Simulation summary

Fe5Co6Ga (space group Immm) by r2SCAN meta-GGA → mean Bader basin volume (Fe) 10.8 Å³, mean Bader basin volume (Co) 11.9 Å³, mean Bader basin volume (Ga) 12.1 Å³
LiRhCl4 (lithium rhodium chloride) (space group P2/m) by r²SCAN+rVV10 → mean Bader basin volume (Li) 3.4 Å³, mean Bader basin volume (Rh) 13.3 Å³, mean Bader basin volume (Cl) 25.8 Å³
MnNb4Te8 (space group P63/mmc) by r²SCAN+rVV10 → mean Bader basin volume (Mn) 12.8 Å³, mean Bader basin volume (Nb) 16.2 Å³, mean Bader basin volume (Te) 32.0 Å³
Pt8InGa2 intermetallic (space group C2/m) by r2SCAN meta-GGA → mean Bader basin volume (Pt) 17.3 Å³, mean Bader basin volume (In) 13.5 Å³, mean Bader basin volume (Ga) 10.0 Å³